Calculated properties

Formula  Space group  Case  Theory  Remark  Result
copper dialuminide  I4/mcm  Ga impurity, rich limits set by the pure elements or spontaneous vacancies, ignoring other compounds  optB86b-vdW on r²SCAN geometries  the same calculation in r2SCAN missed its lab check; this route is in doubt  activation energy for Al-vacancy-mediated diffusion at equilibrium under Cu-rich conditions, referenced to the most stable site 1.66 eV; Al-rich equilibrium activation enthalpy of diffusion via V_Al, with its most stable site as the zero of energy 1.90 eV
α-silicon nitride  P31c  gold in an interstitial position (Au_i), with the pure elements as reservoirs  hybrid DFT (HSE06)  a lower state may be missing; an unsure finite-size correction; not checked against measurements  formation energy at the VBM for charge state -5 32.01 eV
a 5-atom Cu cluster on bare monoclinic ZrO2(-111)  -  unreacted with the surface  DFT-PBEsol  the same calculation in r2SCAN+rVV10 missed its lab check  energy of the heaped or upright form less the flat-lying form 0.56 eV
fragmentation of gaseous SnH(NH2)2 into SnH(NH2) and NH2⁻ upon electron capture  -  -  r²SCAN-D4//ωB97X-D3(BJ)  not checked against measurements  thermodynamic threshold energy at 0 K 1.07 eV
a-InGaZnO (In:Ga:Zn = 1:3:2)  -  Ga atom (bonded to 5 O; 3.78 Å from the defect) at interstitial H (charge -1; as H on metal; nearest metals Ga at 1.6 Å, Ga at 2.4 Å, Zn at 2.4 Å, Ga at 2.8 Å and Zn at 2.9 Å)  HSE06 on r²SCAN geometries  such values missed their lab check; a learned potential made the glass; usually not the lowest form at this charge; includes a lasting rearrangement of the glass  quadrupole interaction constant C_Q of the ⁷¹Ga nucleus 26.3 MHz
dissociation step *CHCCHCO → *CHCCH + *CO on the (111) facet of Rh  -  -  RPBE//rev-vdW-DF2  not checked against measurements  reaction energy relative to isolated adsorbed species, without coadsorbate interactions -0.89 eV
an O vacancy near the interface of Al2SiO5 on GaN(0001)  -  0.8 Å into the amorphous Al2SiO5 from interface 1, the Ga face, (0001), of GaN against Al2SiO5, total charge +1, reaction: H in the O vacancy → the vacancy + H on a nearby anion  DFT (r2SCAN)  one path at one site in one model; not checked against measurements  forward energy barrier 2.51 eV
TiPdGe  P-62m  r2SCAN structure  hybrid DFT (HSE06)  -  Sharvin conductance per unit area through the (0001) plane 0.127 ×10¹⁵ S/m²; Sharvin conductance per unit area through the (10-10) plane 0.100 ×10¹⁵ S/m²; Sharvin conductance per unit area through the (11-20) plane 0.103 ×10¹⁵ S/m²; Sharvin conductance per unit area through the (10-11) plane 0.123 ×10¹⁵ S/m²
wurtzite zinc oxide  P6_3mc  platinum incorporated on the zinc sublattice (Pt_Zn), in the growth that favours it most, with chemical potentials relative to the elements of 0 eV for Pt and -2.18 eV for Zn  r²SCAN with HSE06 band edges  the defect may not keep this charge in a larger cell; not checked against measurements  formation energy at the VBM for charge state -2 8.37 eV
adsorbed Si2H6 + adsorbed Cl → adsorbed SiH3SiH2 + adsorbed HCl on Si-terminated NiSi2(111)  -  -  harmonic transition-state theory on r²SCAN+rVV10//rev-vdW-DF2  the same calculation in rev-vdW-DF2 missed its lab check on barriers  log10(kf/s⁻¹) at 200 °C, per site at unit coverages -2.4; log10(kf/s⁻¹) at 300 °C, per site at unit coverages 0.2; log10(kf/s⁻¹) at 400 °C, per site at unit coverages 2.0; log₁₀(k_−1/s⁻¹), reverse step, per site with θ = 1 for each reacting adsorbate, T = 300 °C 4.8
amorphous InGaZnO4  -  O atom (neighbours Ga at 1.91 Å (which has 4 O), Ga at 1.94 Å (4 O), In at 2.20 Å (5 O), Zn at 2.24 Å (4 O); 3.59 Å from the defect) at an O vacancy (charge 0; the missing O was bonded to 1 In, 1 Ga and 2 Zn; nearest metals Ga at 1.7 Å, Zn at 1.8 Å, Zn at 2.3 Å, In at 2.4 Å and Zn at 3.2 Å)  r²SCAN with a full core hole  such values missed their lab check; a learned potential made the glass  O K-edge onset energy relative to that of the same atom in the defect-free cell 0.31 eV; shift of the intensity-weighted mean energy of the O K-edge absorption vs. the same atom with the defect absent -0.15 eV
clean (110) surface of molybdenum in comparison with amorphous SiO2 bearing 4.1 OH per square nanometer  -  initial uptake of MoCl5 after the inhibitor pyrrole (100 Pa; a full layer wherever it stays), precursor at 10 Pa  transition-state theory on r²SCAN+rVV10 (no better than guessing on published processes)  this method missed its lab check on sticking probabilities; first steps on ideal surfaces, not a film's selectivity; one patch of a glass that a learned potential made; the limits are for a further step that takes 1 s or no time; the slab has a lower form; this approach missed its lab check on selectivity; uptake on Mo(110) is rough; uptake on SiO2 is rough  lower limit of log10 of the uptake-rate ratio Mo(110)/SiO2 at 550 °C -1.8; upper bound of log_10(r_Mo(110)/r_SiO2), r = uptake rate, at 550 °C 2.2